According to PBE+D3(BJ), platinum disulfide (space group No. 164) has a bulk modulus K of 61 GPa.
According to GGA-PBEsol, CPb3 (space group No. 115) (+3% biaxial strain in the (001) plane, other dimensions held) (remark: doubtful) has an E(ε) − E(0) of 12.53 meV/atom.
According to GGA-PBEsol, GeSi2N4 (space group No. 9) (-3% biaxial strain in the (001) plane) (remark: doubtful) has a reciprocal of the direction-averaged inverse hole effective mass of 1.232 m0.
At the GGA-PBE level, W3MoO12 (space group No. 25) (+0.75% biaxial strain in the (001) plane) shows a computed minimum direct energy gap of 0.357 eV.
According to DFT-LDA, SnSi7 (space group No. 146) has a V/N of 18.9 Å^3/atom.
According to PET-OMAD-S (machine-learned potential), WMoP2As2 (space group No. 8) (+1% biaxial strain in the (100) plane) has an E(ε) − E(0) of 2.850 meV/atom and an average in-plane stress (tensile positive) of 3.010 GPa.
In the lab, HfSiO4 (amorphous) shows a band gap of 6.0 eV. At the r²SCAN level, hafnium silicate (space group No. 113) shows a computed bandgap of 3.69 eV.
According to PET-MAD-S 1.6+D3(BJ) (machine-learned potential), In3GaTeSe3 (space group No. 6) (-2.25% biaxial strain in the (001) plane) has a V/N of 28.6 Å^3/atom.
At the GGA-PBE level, YSc6N7 (space group No. 12) (+2% biaxial strain in the (010) plane, other dimensions held) shows an E(ε) − E(0) of 13.47 meV/atom and an average in-plane stress (tensile positive) of 8.605 GPa.
At the GGA-PBEsol level, Hf2ZrNbN4 (space group No. 65) shows an a-axis length of 6.337 angstrom, a lattice parameter b of 8.973 angstrom, a c-axis lattice parameter of 3.169 angstrom, a mass density of 11.01 g/cm³ and a mean NN distance of 2.238 angstrom.
At the TPSS level, high quartz (silica) (at 5 GPa) (remark: doubtful) shows a reciprocal of the direction-averaged inverse hole effective mass of 2.683 m0.
At the GGA-PBE level, a sheet of TaSTe (remark: doubtful) shows a work function φ of 4.12 eV.